[r2SCAN-D4//ωB97X-D3(BJ)] gas-phase dissociation Ti(C5Me5)(OMe) → Ti(C5Me5) + OCH3 (remark: not checked against measurements; a ground state's spin is unsure): bond dissociation energy at 0 K = 4.88 eV
[r2SCAN+rVV10] O-precovered Ru(0001) (0.25 ML, hcp sites, 2×2), C atom (in C9H9O3Ru; bonded to 3 C and Ru; one of 2 alike) of the adsorbed product of the step Ru(dmbd)(CO)3 → C9H9O3Ru* + H* (Ru(dmbd)(CO)3 dissociates at a C-H bond of one of the diene's methyls; dmbd = 2,3-dimethylbutadiene), adsorption density 0.99 nm⁻² (remark: the product may have lower forms): C-C bond length (min) = 1.43 Å, longest C-C bond distance = 1.47 Å, d_C-Ru = 2.32 Å, height along the surface normal, measured from the adsorbate-free slab's topmost heavy atom = 2.1 Å
[r2SCAN+rVV10] HNEt2 adsorbed on bare Ir(111), coverage 0.98 per nm², intact: shortest adsorbate–surface N–Ir distance = 2.19 Å, largest change in C–N bond distance upon adsorption = 0.040 Å, largest change in C–H bond distance upon adsorption = -0.013 Å
[DFT-HSE06] substitutional nitrogen impurity (N_O) in amorphous Ga₂O₃, at the oxygen site whose three bonds to gallium measured 1.83, 1.90 and 1.93 Å before defect formation (remark: a learned potential made the glass; not checked against measurements, and a related check on crystals missed; a single hole may be bound too weakly; one site in one model): effective U of the defect = 0.33 eV
[r2SCAN + T-matrix and Boltzmann transport] C (Fd-3m), I on C's site, charge +1, no free-carrier scattering, 1e20 defects/cm³ (remark: this method missed its lab check on dopants that give free carriers): mode-averaged phonon scattering rate at 4 THz due solely to defect-induced mass disorder = 7.6 ns⁻¹, mode-averaged phonon scattering rate at 6 THz due solely to defect-induced mass disorder = 160 ns⁻¹, mode-averaged phonon scattering rate at 8 THz due solely to defect-induced mass disorder = 820 ns⁻¹, mode-averaged phonon scattering rate at 12 THz due solely to defect-induced mass disorder = 99 ns⁻¹, mode-averaged phonon scattering rate at 16 THz due solely to defect-induced mass disorder = 59 ns⁻¹, mode-averaged phonon scattering rate at 24 THz due solely to defect-induced mass disorder = 76 ns⁻¹
[DFT-PBEsol] anatase TiO₂ supercell of 8 formula units with 1 Ti replaced by Al and 1 Li added interstitially, energetically preferred among sampled configurations, mechanically free, P222 structure, axes a ≤ b of the anatase parent cell (remark: the same calculation in r2SCAN+rVV10 missed its lab check): frequency of the a-polarised soft phonon = 190 cm⁻¹, soft-mode frequency (E ∥ b) = 190 cm⁻¹, soft-mode frequency along the c axis = 77 cm⁻¹, fraction of the a-axis ionic permittivity due to the soft mode = 0.12, soft-mode share of the b-axis lattice permittivity = 0.12, Δε_soft/ε_ion along c = 0.26
[HSE06+rVV10 on r2SCAN+rVV10 geometries] single Al atom on freestanding 1T-PtS₂ monolayer with two S vacancies at nearest sites on opposite faces (remark: not checked against measurements; the empty opening is metastable; leaving the opening costs more; a lower state that displaces an atom of the sheet isn't counted): Eb for penetration through the sheet, from the most stable site = 1.33 eV
[ωB97M-V//ωB97X-D3(BJ)] dipolar dissociation (DD) channel e⁻ + SnF₄(OH₂) → F⁻ + [SnF₃(OH₂)]⁺ + e⁻ (gas phase) (remark: not checked against measurements): thermochemical threshold at 0 K = 9.63 eV
[r2SCAN with half a core hole] a-InGaZnO₄ at a low density of 5.24 g/cm³, mean spectrum of 8 random O atoms, quenched, defect-free, sample ID 1, 1 eV broadening applied, energy calibrant: measured ZnO peak (remark: not checked against measurements; a learned potential made the glass): O K-edge XAS peak cross-section (1st of 2 peaks) = 0.94 Mb, cross section at the 2nd of 2 maxima in the O K-edge NEXAFS = 0.90 Mb
[PBEsol ΔSCF on r2SCAN+rVV10 geometries] bare W(110), Cl atom (in Cl3MoO; bonded to Mo, and to 2 W of the surface) of the adsorbed product of the step MoOCl4 → MoOCl3* + Cl*, coverage 0.88 per nm² (remark: its lab check passed, but had no case like this; not fully relaxed in its magnetic state; the product may have lower forms): Cl 2p3/2 core-level binding energy (CLBE, Fermi-level reference, aligned to one measured peak) = 199.25 eV
[r2SCAN on r2SCAN+rVV10 geometries] HfO₂(1̄11) (monoclinic, hydroxylated, 2.3 terminal OH nm⁻² + 2.3 bridging OH nm⁻²), C atom (in C2F3O2; bonded to 2 O and C) of the adsorbed product of the step OH* + CF3COOH → O2CCF3* + H2O, adsorption density 0.76 nm⁻² (remark: the product may have lower forms; less sure, as electrons probably drifted into a level that the hole pulls down): Q_Bader of C (final state, incl. core-hole charge) = 0.58 e, adsorbate Bader electron gain in the core-hole state (overstates charge transfer) = 0.32
[harmonic transition-state theory on RPBE//rev-vdW-DF2] *CCHCHCO + *O → *CCCHCO + *OH on Mo(110): log10 of the forward rate coefficient in s⁻¹ per surface site at 200 °C, for unit coverages of the reactants = -8.3, log10 of the forward rate coefficient in s⁻¹ per surface site at 300 °C, for unit coverages of the reactants = -4.6, log10 of the forward rate coefficient in s⁻¹ per surface site at 400 °C, for unit coverages of the reactants = -1.9, lg(k_rev/s⁻¹) at 300 °C, site-normalised, unit coverages = 5.2
[DFT-r2SCAN] A-type lanthanum oxide, C dopant on an O site, most stable configuration of each charge state (remark: not checked against measurements): Ω_rel at q = 0 = 7.7 Å³
[optB88-vdW//rev-vdW-DF2] the reaction Pt(CH3C(O)CHC(CH2)O)* → Pt* + CH3C(O)CHC(CH2)O* on Si-terminated PtSi(011) (axes b < a < c) (remark: the same calculation in rev-vdW-DF2 missed its lab check): Ea from the adsorbed reactant = 0.25 eV
[CCSD(T)//ωB97X-D3(BJ)] SnH₂⁻ + H dissociation channel of electron attachment to an isolated SnH₃ molecule (remark: not checked against measurements): thermochemical threshold at 0 K = 0.84 eV
[B3LYP-D4/C-PCM with no outer waters] [MoO₂(C₂H₅O₂)(OH)(H₂O)] dissolved in water, distorted octahedral, singlet, ligand bound by 1 alcohol O and 1 alcohol OH, protonated at coordinated alcohol O; ligand, in any protonation state: ethylene glycol: bond length from Mo to the ligand's alcohol O = 1.924 Å, bond length from Mo to the ligand's alcohol OH = 2.392 Å, Mo–oxo bond length = 1.708 Å, bond length R(Mo–OH) = 1.928 Å, Mo–OH2 bond length = 2.429 Å
[r2SCAN+rVV10//PBE0-D3(BJ)] gas-phase reaction vtms → Si(CH2)(CH3)(CHCH2) + CH4, vtms: vinyltrimethylsilane, SiC5H12 (remark: the same calculation in ωB97M-V missed its lab check on main-group barriers): single-step activation enthalpy at 298 K = 349.2 kJ mol⁻¹
[r2SCAN+rVV10//rev-vdW-DF2] surface reaction HF(ads) → F(ads) + H(ads) on Rh(111) (remark: the same calculation in rev-vdW-DF2 missed its lab check; the slab's lower magnetic state isn't used): Ea from the adsorbed reactant = 0.51 eV, ETS − E(gas-phase reactant) = 0.26 eV
[transition-state theory on r2SCAN+rVV10] OH/NH-covered β-Si₃N₄(0001), with 6.0 OH nm⁻² and 6.0 NH nm⁻², reaction O-H* + MoO2Cl2 → O-MoO2Cl* + HCl at a full inhibitor layer of bis(dimethylamino)dimethylsilane (bound by SiMe2(NMe2)2 + H* → SiC4H12N* + C2H7N; 2.0 per nm²), supercell area 1.50 nm², p_gas = 10 Pa (remark: not checked against measurements; an unconfirmed saddle; the slab has a lower form; with estimated vibrations): common logarithm of the net per-site reaction rate in s⁻¹ at 250 °C, competition from other reactions ignored = -10.8, common logarithm of the net per-site reaction rate in s⁻¹ at 400 °C, competition from other reactions ignored = -8.7, common logarithm of the net per-site reaction rate in s⁻¹ at 550 °C, competition from other reactions ignored = -7.4
[DFT (LDA)] wurtzite AlN co-doped with Mg (8.33% of cation sites) and Ti (8.33% of cation sites), (0001) epitaxial film, +3% biaxial strain, alloy modeled by one Al₄₀Mg₄Ti₄N₄₈ SQS (remark: the same calculation in HSE06 missed its lab check): calculated band gap (counting any defect levels) = 1.8 eV
[CCSD(T)//ωB97X-D3(BJ)] CFCl⁻ + H dissociation channel of electron attachment to an isolated CHFCl molecule (remark: not checked against measurements): thermochemical threshold at 0 K = 2.17 eV
[r2SCAN+rVV10] polar orthorhombic HfO₂ with both Sn substitution (6.25% of cation sites) and uncompensated O-site vacancies (1.56% of O sites), unstressed, disorder represented by a single Hf₃₀Sn₂O₆₃ quasirandom cell (remark: not checked against measurements): bulk modulus K (VRH) = 208 GPa, shear modulus G (VRH) = 113 GPa
[B3LYP-D4/C-PCM] first intermediate in the aqueous cleavage of the Si-O bond of Si(C3H7)(OH)2-OSiH3 (a cluster model of a low-k film or a silane's monolayer) by HF, 3 further explicit waters, etchant at 1 mol/L, associative path; at this point: adduct: Si-O bond distance (bond to the leaving group) = 1.823 Å, d(Si–F) of the new bond = 1.768 Å, ∠(new ligand–central atom–leaving group) = 174 degrees
[HSE06 ΔSCF on r2SCAN+rVV10 geometries] dried a-SiO₂ with strained, exposed Si atoms and 1.4 free OH groups per nm², O atom (bonded to C, and to Si of the surface) of intact adsorbed MeCHO, adsorption density 0.69 nm⁻² (remark: its lab check passed, but had no case like this; one small patch, and a learned potential made the glass; the surface is metastable, as it has a lower form; at best metastable, as a reacted form is lower; less sure, as electrons probably drifted into a level that the hole pulls down): O 1s core-electron binding energy (CEBE) from the adsorbate-free substrate's vacuum level on a scale anchored to one measured line = 540.74 eV, ΔBE(O 1s) vs. the substrate peak = 2.58 eV
[HSE06 on r2SCAN+rVV10 geometries] scandium-doped Hf₀.₅Zr₀.₅O₂ in the polar Pca2_1 phase, Sc on 6.25% of cation sites with compensating V_O on 1.56% of O sites, unstressed, disorder represented by a single Hf₁₅Zr₁₅Sc₂O₆₃ quasirandom cell (remark: not checked against measurements): calculated band gap (counting any defect levels) = 5.0 eV
[DFT-r2SCAN] molybdenum disilicide (MoSi₂) (I4/mmm), C11b-type, sheared along [100] on the (013) plane, remaining stresses relaxed to zero: shear-induced dilatation at 1.4% shear strain = 0.0 %, shear-induced dilatation at 3.5% shear strain = 0.1 %, shear-induced dilatation at 7% shear strain = 0.4 %, shear-induced dilatation at 10.5% shear strain = 0.9 %, shear-induced dilatation at 14% shear strain = 1.7 %, shear-induced dilatation at 17.5% shear strain = 2.6 %
[ωB97M-V/SMD//B3LYP-D4] Ge–H bond oxidation in Ge(GeH₃)₂F-H (germanium cluster model) by aqueous H₂O₂, microsolvated by 3 additional H2O, c(etchant) = 1 mol/L, oxidation in multiple steps (remark: this method missed its lab check): relative electronic energy of the pre-reactive complex (separated reactants set to zero) = -31.8 kJ mol⁻¹, ΔE_elec of TS1 (Ge–O formation, 2 H transfers) vs. separated reactants = 15.8 kJ mol⁻¹, ΔE_elec of the intermediate (adduct) vs. separated reactants = 13.1 kJ mol⁻¹, relative electronic energy of the product complex (separated reactants set to zero) = -421.8 kJ mol⁻¹
[DFT-r2SCAN] amorphous In-Zn-O with In:Zn = 2:1, Zn atom (neighbours O at 1.96, 2.02, 2.02 and 2.20 Å; nearest metal Zn at 2.81 Å; 2.32 Å from the defect) at an O vacancy (charge +1; the missing O was bonded to 2 In and 2 Zn; nearest metals In at 1.8 Å, Zn at 2.3 Å, Zn at 2.6 Å, In at 2.6 Å and Zn at 3.3 Å) (remark: not checked against measurements; a learned potential made the glass; it may ionize in a larger cell; the isotropic part lacks core polarization; this form is never the stable one in HSE06): isotropic ⁶⁷Zn hyperfine coupling constant = 1.5 MHz, smallest-magnitude ⁶⁷Zn A-tensor principal component = 1.0 MHz, intermediate-magnitude principal value of the ⁶⁷Zn hyperfine tensor = -7.3 MHz, ⁶⁷Zn hyperfine principal value (largest in magnitude) = 11.0 MHz
[DFT-PBEsol] AlN(101̄0) passivated with one NH₂ group on every outermost Al and one H atom on every outermost N, band of the wag of NH2 bonded to Al and Mo (mixed with the twist of NH2 bonded to Al and Mo; one mode per cell) at the reacting site after the step N-H* + MoO2Cl2 → N-MoO2Cl* + HCl, 0.9 nm² surface cell (remark: not checked against measurements; the product may have lower forms; rough, from few k-points): IIR per cell (in-plane, x + y) = 100 km/mol
[r2SCAN+rVV10] pristine (101) facet of anatase TiO₂, Hf atom (in C6H18HfN3; bonded to 3 N, and to 3 O of the surface) of the adsorbed product of the step Hf(NMe2)4 → Hf(NMe2)3* + NMe2*, adsorption density 0.86 nm⁻² (remark: the product may have lower forms): shortest Hf–N bond length = 2.04 Å, length of the longest hafnium–nitrogen bond = 2.27 Å, length of the shortest bond from hafnium to surface oxygen = 2.06 Å, max. Hf-O bond length (adsorbate-substrate) = 2.26 Å, height along the surface normal, measured from the adsorbate-free slab's topmost heavy atom = 1.2 Å
[DFT-r2SCAN] N on O's site in amorphous In-Ga-Zn oxide (In:Ga:Zn = 3:2:1), charge 0, with N bonded to Ga at 1.91 Å, Ga at 1.94 Å, In at 2.22 Å, In at 2.36 Å (remark: a learned potential made the glass): atoms-in-molecules (AIM) charge on that nitrogen atom = -1.26 e
[DFT-r2SCAN] dimolybdenum nitride (Mo₂N) (I4₁/amd), migration of the Ru interstitial (remark: not checked against measurements; the host's order may not be its lowest; the perfect host can distort, which makes this less sure; a lower, rearranged form of the interstitial may be missing; a lower, disordered structure isn't counted): barrier to long-range 3D migration = 1.29 eV, solution energy at the highest saddle point, relative to bulk Ru = 6.33 eV